Simulation summary

Crystal	Space group	Case	Method	Result
trigonal Rh3SeI7	#156	-	r²SCAN+rVV10	rhodium electric field gradient (V_zz) -1.09 ×10²¹ V/m²; η_Q(Rh) 0.82; selenium electric field gradient (V_zz) -8.97 ×10²¹ V/m²; η_Q(Se) 0.00
tetragonal HfPdAu	#129	-	r²SCAN	elastic constant C11 221 GPa; elastic constant C12 167 GPa; elastic constant C13 124 GPa; elastic constant C33 311 GPa; elastic constant C44 69.4 GPa; elastic constant C66 117 GPa
monoclinic Ca2Pt2Zn	#15	-	r²SCAN	closest Pt–Zn contact distance 2.55 Å; closest Ca–Pt contact distance 2.99 Å
trigonal MgIr2Zn3Ge2	#156	-	r²SCAN	mean Bader effective charge Q_B of Mg 1.62 e; mean Bader effective charge Q_B of Ir -1.58 e; mean Bader effective charge Q_B of Zn 0.36 e; mean Bader effective charge Q_B of Ge 0.24 e
tetragonal La5Rh2Bi	#140	-	r²SCAN	closest La–Rh contact distance 2.94 Å; closest La–Bi contact distance 3.51 Å
orthorhombic K3GaBi2	#72	-	r²SCAN+rVV10	average Bader volume of K 27.1 Å^3; average Bader volume of Ga 22.1 Å^3; average Bader volume of Bi 65.3 Å^3
hexagonal ZrCoSn	#189	Sn-119 Mossbauer data	r²SCAN	tin isomer shift referenced to SnO2 or CaSnO3 1.51 mm/s; ΔE_Q(Sn) 0.37 mm/s; tin electric field gradient (V_zz) -4.43 ×10²¹ V/m²; η_Q(Sn) 0.09
orthorhombic ScCo2BC	#63	-	HSE06	calculated bandgap 0.00 eV
orthorhombic C10H8ClN	#29	-	r²SCAN+rVV10 shifted to the HSE06 gap	direct absorption edge (α = 1 μm⁻¹) 3.84 eV; calculated absorption threshold measured from the band-gap energy 0.00 eV; direct absorption edge (α = 10 μm⁻¹) 3.89 eV; coefficient of direct absorption for 589 nm light 0.00 per μm; limiting efficiency of a 0.5-micrometre-thick solar cell based on the direct absorption spectrum 0.2 %
Pr3CCl5	C2/c	-	r²SCAN+rVV10 shifted to the HSE06 gap	n_∞ 2.15; electronic part of the relative permittivity (ε_el) 4.64; n at 589 nm 2.28; Δn (long-wavelength limit) 0.100; birefringence Δn at 589 nm 0.133; Abbe number 11
tetragonal Ag4ZrSe4	#121	-	r²SCAN+rVV10	zirconium electric field gradient (V_zz) 1.27 ×10²¹ V/m²; η_Q(Zr) 0.00; absolute value of eQV_zz/h at the zirconium nucleus 5.43 MHz; highest Zr NQR frequency 1.63 MHz; selenium electric field gradient (V_zz) -3.59 ×10²¹ V/m²; η_Q(Se) 0.05
NaBaPaO4	Imma	-	HSE06	calculated bandgap 4.85 eV